crystal, space group, system, theory, shortest S-Mo distance [Å], distance of S from the nearest ideal Si site (a vacated one) [Å]
Mo₃Si, Pm3̄n, "V_Si–S complex, sulfur with 12 Mo in its first coordination shell", r2SCAN meta-GGA, 2.74, 0.00